M-phase (P21/c) Hf<sub>0.5</sub>Zr<sub>0.5</sub>O<sub>2</sub> (101) film with 3 layers of metal ions and vacuum on both sides, clean surfaces, Hf and Zr occupying alternate lattice planes by r2SCAN+rVV10 (remark: not checked against measurements; the film left that phase as it relaxed, and what it became depends on the search) -> ECoN in cation layer 1 (numbered from the side with the higher vacuum level) 4.5, ECoN in cation layer 2 (numbered from the side with the higher vacuum level) 5.0, ECoN in cation layer 3 (numbered from the side with the higher vacuum level) 4.6
free-standing (111) slab of cubic (Fm-3m) ZrO<sub>2</sub> with 3 cation layers, symmetry-restricted, without adsorbates by r2SCAN+rVV10 (remark: not checked against measurements; keeps its phase only while its symmetry is held) -> effective coordination number (ECoN) of cation layer 1, counted from the surface (average of the two surfaces) 7.0, effective coordination number (ECoN) of cation layer 2, counted from the surface (average of the two surfaces) 8.0
M-phase (P21/c) HfO<sub>2</sub> (110) film with 8 layers of metal ions and vacuum on both sides, 2 O removed per 38 Å² of each surface, with 2 F added in place of each by r2SCAN+rVV10 (remark: not checked against measurements) -> effective coordination number (ECoN) of cation layer 1, counted from the surface (average of the two surfaces) 5.6, effective coordination number (ECoN) of cation layer 2, counted from the surface (average of the two surfaces) 6.9, effective coordination number (ECoN) of cation layer 3, counted from the surface (average of the two surfaces) 6.8, effective coordination number (ECoN) of cation layer 4, counted from the surface (average of the two surfaces) 6.8
unsupported (001) thin film of I41/amd anatase TiO<sub>2</sub> with a thickness of 2 metal-atom layers, no adsorbates by r2SCAN+rVV10 (remark: not checked against measurements) -> effective coordination number (ECoN) of cation layer 1, counted from the surface (average of the two surfaces) 4.0